Simulation summary

compound  symmetry  system  theory  remark  isotropic part of the ¹⁷O hyperfine tensor [MHz]  ¹⁷O axial hyperfine parameter b with A∥ = a + 2b [MHz]
α-quartz silicon dioxide  P3$_2$21  pair made of a C dopant on an O site and a B dopant on a Si site (C$_{O}$–B$_{Si}$), charge -1, spin 1, about C1 symmetry, nucleus: O with 2 Si at 1.60 to 1.63 Å, 2.78 Å from the atom with the most spin  r2SCAN on HSE06 geometries  in a test radical the isotropic part was over 25% off the all-electron value  -15.1  -2.07